First-principles data

crystal; space group; case; method; remark; result
Cs5RbCl2Br4; C2/m; -; GGA-PBEsol; -; "Voigt–Reuss–Hill shear modulus 6.11 GPa; Young's modulus (Voigt–Reuss–Hill average) 15.90 GPa; largest normal-mode wavenumber at the simulation cell's Brillouin-zone center 117.1 cm⁻¹; mixing enthalpy with respect to Immm Cs3ClBr2 and Immm Rb3ClBr2 2.823 meV atom⁻¹; Poisson's ratio (Hill) 0.300; longitudinal sound speed in the polycrystalline material 2.436 km s⁻¹"
TaNb3Ti2C3; P3m1; -; PET-MAD-S 1.6 (machine-learned potential); -; "Voigt–Reuss–Hill shear modulus 52.81 GPa; Young's modulus (Voigt–Reuss–Hill average) 145.0 GPa; elastic tensor component C11 350.5 GPa; elastic tensor component C12 104.1 GPa; elastic tensor component C13 112.7 GPa; elastic tensor component C33 344.7 GPa"
FeCo2Ir6; P-31m; -; SevenNet-l3i5 (machine-learned potential); not the ground state; "Voigt–Reuss–Hill shear modulus 128.4 GPa; Young's modulus (Voigt–Reuss–Hill average) 323.4 GPa; largest normal-mode wavenumber at the simulation cell's Brillouin-zone center 363.2 cm⁻¹; mixing enthalpy with respect to P-3m1 FeIr2 and P-3m1 CoIr2 -13.46 meV atom⁻¹; Poisson's ratio (Hill) 0.260; longitudinal sound speed in the polycrystalline material 4.670 km s⁻¹"
FeAlGe; P4/nmm; -; PET-OMat-S (machine-learned potential); -; "Voigt–Reuss–Hill shear modulus 72.32 GPa; Young's modulus (Voigt–Reuss–Hill average) 182.6 GPa; elastic tensor component C11 225.9 GPa; elastic tensor component C12 51.49 GPa; elastic tensor component C13 86.22 GPa; elastic tensor component C33 264.6 GPa"
Co4Pt5; I4/mmm; -; MACE-MPA-0 (machine-learned potential); -; "Voigt–Reuss–Hill shear modulus 99.59 GPa; Young's modulus (Voigt–Reuss–Hill average) 262.9 GPa; elastic tensor component C11 389.8 GPa; elastic tensor component C12 152.9 GPa; elastic tensor component C13 200.1 GPa; elastic tensor component C33 308.7 GPa"
tetragonal SrHfSb; I4/mmm, no. 139; -; MACE-MPA-0 (machine-learned potential); -; "Voigt–Reuss–Hill shear modulus 24.70 GPa; Young's modulus (Voigt–Reuss–Hill average) 63.63 GPa; elastic tensor component C11 79.02 GPa; elastic tensor component C12 53.90 GPa; elastic tensor component C13 33.25 GPa; elastic tensor component C33 62.50 GPa"
LaSn3P4; Pm-3m; -; PET-OMAD-S (machine-learned potential); -; "Voigt–Reuss–Hill shear modulus 21.49 GPa; Young's modulus (Voigt–Reuss–Hill average) 58.39 GPa; largest normal-mode wavenumber at the simulation cell's Brillouin-zone center 288.9 cm⁻¹; Poisson's ratio (Hill) 0.358; longitudinal sound speed in the polycrystalline material 4.180 km s⁻¹; polycrystalline shear wave velocity 1.964 km s⁻¹"
cubic Na6OTe2; Fm-3m, no. 225; -; MACE-MPA-0 (machine-learned potential); -; "Voigt–Reuss–Hill shear modulus 14.14 GPa; Young's modulus (Voigt–Reuss–Hill average) 35.46 GPa; elastic tensor component C11 46.40 GPa; elastic tensor component C12 12.74 GPa; elastic tensor component C44 12.59 GPa; Poisson's ratio (Hill) 0.253"
ZrTa2Mo; P4/mmm; -; EAM (force field); doubtful: it relaxed to a cell whose proportions differ from the given one's by over 8%; "Voigt–Reuss–Hill shear modulus 62.74 GPa; Young's modulus (Voigt–Reuss–Hill average) 168.3 GPa; elastic tensor component C11 226.6 GPa; elastic tensor component C12 157.3 GPa; elastic tensor component C13 148.1 GPa; elastic tensor component C33 234.1 GPa"
orthorhombic Au2AgAl; Immm, no. 71; -; SevenNet-0 (machine-learned potential); -; "Voigt–Reuss–Hill shear modulus 8.58 GPa; Young's modulus (Voigt–Reuss–Hill average) 25.09 GPa; Poisson's ratio (Hill) 0.462; longitudinal sound speed in the polycrystalline material 3.095 km s⁻¹; polycrystalline shear wave velocity 0.821 km s⁻¹; elastic Debye temperature θ_D 108.0 K"
GeSi3; P-3m1; -; GGA-PBEsol; -; "Voigt–Reuss–Hill shear modulus 58.72 GPa; Young's modulus (Voigt–Reuss–Hill average) 144.0 GPa; elastic tensor component C11 176.4 GPa; elastic tensor component C12 50.32 GPa; elastic tensor component C13 33.61 GPa"
cubic Ba2Sb; Fm-3m, no. 225; -; PET-OMat-S (machine-learned potential); -; "Voigt–Reuss–Hill shear modulus 11.11 GPa; Young's modulus (Voigt–Reuss–Hill average) 28.61 GPa; elastic tensor component C11 44.13 GPa; elastic tensor component C12 11.59 GPa; elastic tensor component C44 8.57 GPa; Poisson's ratio (Hill) 0.287"
tetragonal Cu2CaSiS4; I-42m, no. 121; -; PET-OMAD-S (machine-learned potential); -; "Voigt–Reuss–Hill shear modulus 15.53 GPa; Young's modulus (Voigt–Reuss–Hill average) 43.10 GPa; elastic tensor component C11 114.7 GPa; elastic tensor component C12 75.75 GPa; elastic tensor component C13 61.91 GPa; elastic tensor component C33 53.98 GPa"
NaMgBO3; P-1; -; GGA-PBEsol; -; "Voigt–Reuss–Hill shear modulus 41.78 GPa; Young's modulus (Voigt–Reuss–Hill average) 108.2 GPa; Poisson's ratio (Hill) 0.295; longitudinal sound speed in the polycrystalline material 7.207 km s⁻¹; polycrystalline shear wave velocity 3.884 km s⁻¹"
cubic Hf3ZrCN3; Pm-3m, no. 221; -; PET-OMAD-S (machine-learned potential); -; "Voigt–Reuss–Hill shear modulus 160.4 GPa; Young's modulus (Voigt–Reuss–Hill average) 396.4 GPa; elastic tensor component C11 553.5 GPa; elastic tensor component C12 98.25 GPa; elastic tensor component C44 126.5 GPa; Poisson's ratio (Hill) 0.236"
Heusler Rh2CuSn; -; -; PET-OMAD-S (machine-learned potential); -; "Voigt–Reuss–Hill shear modulus 62.02 GPa; Young's modulus (Voigt–Reuss–Hill average) 167.5 GPa; elastic tensor component C11 225.3 GPa; elastic tensor component C12 167.5 GPa; elastic tensor component C44 102.7 GPa; Poisson's ratio (Hill) 0.350"
RuTe2; Pa-3; at 1 GPa; r2SCAN meta-GGA; -; "Voigt–Reuss–Hill shear modulus 87.00 GPa; Young's modulus (Voigt–Reuss–Hill average) 212.0 GPa; elastic tensor component C11 273.6 GPa; elastic tensor component C12 51.58 GPa; elastic tensor component C44 73.87 GPa"
trigonal GaAlPSb; P3m1, no. 156; -; PET-OMat-S (machine-learned potential); -; "Voigt–Reuss–Hill shear modulus 31.22 GPa; Young's modulus (Voigt–Reuss–Hill average) 79.43 GPa; elastic tensor component C11 106.4 GPa; elastic tensor component C12 40.46 GPa; elastic tensor component C13 26.74 GPa; elastic tensor component C33 122.2 GPa"
tetragonal CdCaTe2; P4/mmm, no. 123; -; PET-OMAD-S (machine-learned potential); -; "Voigt–Reuss–Hill shear modulus 21.91 GPa; Young's modulus (Voigt–Reuss–Hill average) 56.36 GPa; elastic tensor component C11 73.10 GPa; elastic tensor component C12 40.00 GPa; elastic tensor component C13 19.26 GPa; elastic tensor component C33 91.98 GPa"
CaBi2ZrO6; R-3; -; r2SCAN meta-GGA; -; "Voigt–Reuss–Hill shear modulus 49.68 GPa; Young's modulus (Voigt–Reuss–Hill average) 124.3 GPa; elastic tensor component C11 166.2 GPa; elastic tensor component C12 72.40 GPa; elastic tensor component C13 36.78 GPa"
orthorhombic CrAl2Ga2; Fmmm, no. 69; -; SevenNet-0 (machine-learned potential); -; "Voigt–Reuss–Hill shear modulus 44.28 GPa; Young's modulus (Voigt–Reuss–Hill average) 116.9 GPa; largest normal-mode wavenumber at the simulation cell's Brillouin-zone center 426.3 cm⁻¹; Poisson's ratio (Hill) 0.320; longitudinal sound speed in the polycrystalline material 6.064 km s⁻¹; polycrystalline shear wave velocity 3.117 km s⁻¹"
tetragonal Ag2HgGeS4; I-42m, no. 121; -; PET-OMAD-S (machine-learned potential); -; "Voigt–Reuss–Hill shear modulus 16.65 GPa; Young's modulus (Voigt–Reuss–Hill average) 45.93 GPa; elastic tensor component C11 75.17 GPa; elastic tensor component C12 55.97 GPa; elastic tensor component C13 56.91 GPa; elastic tensor component C33 80.73 GPa"
KNa2Sb; Fm-3m; -; GGA-PBEsol; -; "Voigt–Reuss–Hill shear modulus 13.82 GPa; Young's modulus (Voigt–Reuss–Hill average) 33.85 GPa; elastic tensor component C11 33.10 GPa; elastic tensor component C12 14.21 GPa; elastic tensor component C44 17.83 GPa"
orthorhombic KRbCl2F2; Cmcm, no. 63; -; HSE03; -; "Voigt–Reuss–Hill shear modulus 6.89 GPa; Young's modulus (Voigt–Reuss–Hill average) 18.49 GPa; largest normal-mode wavenumber at the simulation cell's Brillouin-zone center 482.7 cm⁻¹; mixing enthalpy with respect to I4/mmm RbClF and I4/mmm KClF 5.018 meV atom⁻¹; Poisson's ratio (Hill) 0.341; longitudinal sound speed in the polycrystalline material 3.285 km s⁻¹"
tetragonal ZrTi2NbGe2; P4mm, no. 99; -; PET-OMat-S (machine-learned potential); -; "Voigt–Reuss–Hill shear modulus 58.42 GPa; Young's modulus (Voigt–Reuss–Hill average) 153.3 GPa; elastic tensor component C11 171.5 GPa; elastic tensor component C12 139.0 GPa; elastic tensor component C13 83.64 GPa; elastic tensor component C33 270.6 GPa"
triclinic Ge4TeSeS4; P1, no. 1; -; r2SCAN meta-GGA; -; "Voigt–Reuss–Hill shear modulus 5.10 GPa; Young's modulus (Voigt–Reuss–Hill average) 12.80 GPa; largest normal-mode wavenumber at the simulation cell's Brillouin-zone center 418.5 cm⁻¹; Poisson's ratio (Hill) 0.256; longitudinal sound speed in the polycrystalline material 2.268 km s⁻¹; polycrystalline shear wave velocity 1.299 km s⁻¹"
Cd4SSeTe2; P-42m; -; PET-MAD-S 1.6 (machine-learned potential); -; "Voigt–Reuss–Hill shear modulus 12.75 GPa; Young's modulus (Voigt–Reuss–Hill average) 34.89 GPa; elastic tensor component C11 53.53 GPa; elastic tensor component C12 39.35 GPa; elastic tensor component C13 38.99 GPa; elastic tensor component C33 55.63 GPa"
monoclinic CoAgTe4; P2/m, no. 10; -; SevenNet-l3i5 (machine-learned potential); -; "Voigt–Reuss–Hill shear modulus 13.45 GPa; Young's modulus (Voigt–Reuss–Hill average) 36.14 GPa; Poisson's ratio (Hill) 0.343; longitudinal sound speed in the polycrystalline material 2.775 km s⁻¹; polycrystalline shear wave velocity 1.355 km s⁻¹; elastic Debye temperature θ_D 153.8 K"
RbLiSeO4; F-43m; -; MACE-MPA-0+D3(BJ) (machine-learned potential); -; "Voigt–Reuss–Hill shear modulus 9.39 GPa; Young's modulus (Voigt–Reuss–Hill average) 26.07 GPa; elastic tensor component C11 42.16 GPa; elastic tensor component C12 36.83 GPa; elastic tensor component C44 20.26 GPa; Poisson's ratio (Hill) 0.388"
monoclinic Be2Ge2PBi3; C2, no. 5; -; PET-OMat-S (machine-learned potential); -; "Voigt–Reuss–Hill shear modulus 28.91 GPa; Young's modulus (Voigt–Reuss–Hill average) 72.71 GPa; largest normal-mode wavenumber at the simulation cell's Brillouin-zone center 558.3 cm⁻¹; Poisson's ratio (Hill) 0.258; longitudinal sound speed in the polycrystalline material 3.658 km s⁻¹; polycrystalline shear wave velocity 2.091 km s⁻¹"
rhombohedral Na3WO3F3; R3, no. 146; -; GGA-PBEsol; -; "Voigt–Reuss–Hill shear modulus 25.10 GPa; Young's modulus (Voigt–Reuss–Hill average) 63.93 GPa; elastic tensor component C11 88.18 GPa; elastic tensor component C12 35.61 GPa; elastic tensor component C13 28.79 GPa"
BaSrZr2O6; I-42m; -; rigid-ion Morse (force field); -; "Voigt–Reuss–Hill shear modulus 97.79 GPa; Young's modulus (Voigt–Reuss–Hill average) 243.2 GPa; largest normal-mode wavenumber at the simulation cell's Brillouin-zone center 943.1 cm⁻¹; Poisson's ratio (Hill) 0.244; longitudinal sound speed in the polycrystalline material 7.081 km s⁻¹; polycrystalline shear wave velocity 4.121 km s⁻¹"